Calculated properties

At the r2SCAN+rVV10 level, Rb2GeS3 (space group C2/m) shows a density of 3.14 g/cm³, an energy above competing phases of -28 meV/atom and a cohesive energy of 3.62 eV/atom. According to phonons at Γ and the response to a field (r2SCAN+U), monoclinic Cu2Ba4O7 (space group P21/c) has a static permittivity, as AMSET was given it of 15.2 and a polar phonon's effective energy of 39 meV. According to the Boltzmann equation for a metal (on r2SCAN's electron-phonon coupling, with PBEsol's spin-orbit correction), tetragonal Ru3Ta2Ca (space group P4/mmm) has a mean free path of electrons at 300 K in r2SCAN, with any correction for spin-orbit coupling of 21.4 nm, a phonon-limited resistivity at 300 K in r2SCAN, with any correction for spin-orbit coupling of 29.99 μΩ cm, a resistivity at 300 K of a square wire 8 nm wide in r2SCAN, with any correction for spin-orbit coupling of 73.8 μΩ cm, a Drude lifetime of the electrons at 300 K of 40.29 fs, a ratio of the highest to the lowest resistivity by direction in r2SCAN, with any correction for spin-orbit coupling of 1.04 and a phonon-limited resistivity at 300 K along the best direction in r2SCAN, with any correction for spin-orbit coupling of 29.28 μΩ cm. According to r2SCAN+rVV10, orthorhombic AlMgBO4 (space group Pnma) has a bulk modulus of 184 GPa. At the DFT (r2SCAN) level, Sr3MoO6 (space group R-3) shows a net magnetic moment of 0.00 μB per atom. According to DFT (r2SCAN), Zr2O (space group P312) has a spread of the superconducting gap over the Fermi surface in r2SCAN, with any correction for spin-orbit coupling of 32 %, a London penetration depth without defects in r2SCAN, with any correction for spin-orbit coupling of 117 nm, a coherence length without defects in r2SCAN, with any correction for spin-orbit coupling of 57 nm, a product of λ and the phonons' mean square energy in r2SCAN, with any correction for spin-orbit coupling of 415 meV² and a logarithmic mean energy of the phonons that couple of 20.1 meV. At the DFT (r2SCAN) level, tetragonal UCuBa2O6(112) surface (space group I4/m) shows an ionization potential of 5.31 eV. At the hybrid DFT (HSE06) level, In2SiO5 (space group Pnnm) shows a formation energy of -2.08 eV per atom. According to DFT (r2SCAN), Ga2SiS (space group I-42d) (temperature: 600, carriers: electrons, doping: 19) has a longitudinal modulus, as AMSET was given it of 123 GPa. At the HSE06+D3 level, rhombohedral Zn2TeSe (space group R3m) shows a volume of 24.8 Å³ per atom. According to Boltzmann equation in r2SCAN, trigonal LiSbTeO6 (space group P-31c) has a mean width of the phonons, as a share of their frequency, in r2SCAN at 300 K of 12.8 %. According to perturbation theory (r2SCAN), Sr4SnN4 (space group P-1) has an electronic permittivity, as AMSET was given it of 6.0. According to HSE06+D3, rhombohedral Bi2Te3 (space group R-3m) has a net magnetic moment of 0.00 μB per atom. At the r2SCAN+rVV10 level, monoclinic C2F4(001) surface (space group P21/c) shows a surface energy of 0.14 J/m². At the r2SCAN+rVV10 level, rhombohedral Th3Nd5P8 (space group R-3m) shows a volume of 25.4 Å³ per atom. According to DFT (r2SCAN), rhombohedral SnMo3Nb3Ge (space group R3) has a volume of 16.7 Å³ per atom. At the Boltzmann equation in r2SCAN, with Mg's mass set to 112.4 level, monoclinic Cd2MgTe3 (space group Cc) (temperature: 300, mass of: Mg, mass: 112.4) shows a mean lattice thermal conductivity at 300 K by the Boltzmann equation in r2SCAN, with one element's mass changed of 5.13 W/(m K), a lattice thermal conductivity in its best direction at 300 K by the Boltzmann equation in r2SCAN, with one element's mass changed of 5.36 W/(m K), a lattice thermal conductivity in its worst direction at 300 K by the Boltzmann equation in r2SCAN, with one element's mass changed of 4.88 W/(m K), a ratio of the best direction's lattice thermal conductivity to the worst's at 300 K by the Boltzmann equation in r2SCAN, with one element's mass changed of 1.10, a mean lattice thermal conductivity with one isotope of each element at 300 K by the Boltzmann equation in r2SCAN, with one element's mass changed of 5.20 W/(m K) and a mean width of the phonons, as a share of their frequency, at 300 K by the Boltzmann equation in r2SCAN, with one element's mass changed of 2.00 %. At the DFT (r2SCAN) level, tetragonal Ag2Li2Na (space group P4/mmm) shows a formation energy of -0.01 eV per atom. According to DFT (r2SCAN), Cu3Au-type Ir3Sc(111) surface has a surface energy of 2.21 J/m². At the Boltzmann equation in r2SCAN+rVV10 level, RuTeSe (space group P213) shows a share of the lattice thermal conductivity that is tunnelling between modes at 300 K by the Boltzmann equation in r2SCAN of 1.02 %, a ratio of the best direction's lattice thermal conductivity to the worst's at 300 K by the Boltzmann equation in r2SCAN of 1.00, a lattice thermal conductivity in its worst direction at 300 K by the Boltzmann equation in r2SCAN of 16.89 W/(m K), a mean width of the phonons, as a share of their frequency, at 300 K by the Boltzmann equation in r2SCAN of 0.20 % and a mean lattice thermal conductivity in r2SCAN with dispersion forces at 300 K of 16.89 W/(m K). According to DFT (r2SCAN), Zr5O2 (space group C2/c) has a density of 6.77 g/cm³, an energy above competing phases of 6 meV/atom, a cohesive energy of 6.58 eV/atom and a states at Fermi level of 0.34 per eV per atom. According to DFT (r2SCAN), Sc2Zn3 (space group I4/mmm) has a formation energy of -0.30 eV per atom. According to Boltzmann equation in the hybrid HSE06, with Cu's mass set to 107.9, CuNi2TeO6 (space group P1) (temperature: 300, mass of: Cu, mass: 107.9) has a mean width of the phonons, as a share of their frequency, at 300 K by the Boltzmann equation in HSE06, with one element's mass changed of 1.86 %, a share of the lattice thermal conductivity that is tunnelling between modes at 300 K by the Boltzmann equation in HSE06, with one element's mass changed of 3.34 %, a share of the heat-carrying phonons' scattering that is by four-phonon collisions at 300 K by the Boltzmann equation in HSE06, with one element's mass changed of 6.8 % and a free path beyond which half of the heat is carried at 300 K by the Boltzmann equation in HSE06, with one element's mass changed of 49.0 nm. At the DFT (r2SCAN) level, cubic Co2NiS4 (space group Fd-3m) shows a volume of 14.4 Å³ per atom.